Within r2SCAN+rVV10, ZnTe2 (P-421m) is found to have a formation enthalpy of -0.3 eV/atom.
Al₂Ta₃Si₂S₁₂ (P-62m) was studied in r2SCAN, where its ρ equals 4.44 g/cc, its energy relative to competing phases equals 55 meV per atom, its E_coh per atom equals 5.03 eV/atom and its electronic DOS g(E_F) equals 0.30 per eV per atom.